First-principles data

Crystal  Symmetry  Case  Functional  Remark  Highest phonon wavenumber at q = 0 (without LO–TO splitting) [cm⁻¹]
Hf4TiCN4  R3m  -  SevenNet-0 (machine-learned potential)  without LO-TO splitting  564
BeGa2O4  P21/m  +3.6% biaxial strain in the (001) plane, other dimensions held  GFN1-xTB (tight binding)  without LO-TO splitting  627